With rev-vdW-DF2, we obtain for a 5-atom Re cluster on α-cristobalite SiO2(101) with 4.9 single silanols per nm² (lowest form found, unreacted with the surface) (remark: the same calculation in r2SCAN+rVV10 missed its lab check; may include a change of the surface itself; rests on an intact structure that is metastable against reacting with the surface) a cluster binding energy per atom vs. separated adatoms on the surface (positive = bound) of 3.91 eV, a ΔE for detaching one adatom to infinite separation on the surface of 4.98 eV, an E_form per atom (vs. bulk metal) of 3.91 eV, an average energy per atom needed to remove all atoms of the cluster from the surface to vacuum as free atoms of 4.17 eV and an energy to split into supported clusters of 3 and 2 atoms of 5.90 eV. With r2SCAN ΔSCF on r2SCAN+rVV10 geometries, we obtain for a C atom (bonded to 3 H and Si; one of 3 alike) of intact adsorbed SiMe3(OH) on amorphous HfO2 with 6.7 OH groups/nm² (coverage 0.84 × 10¹⁴ cm⁻²) (remark: its lab check passed, but had no case like this; one small patch, and a learned potential made the glass) a C 1s BE (vs. E_vac of the adsorbate-free surface, one-point calibration to experiment) of 288.83 eV.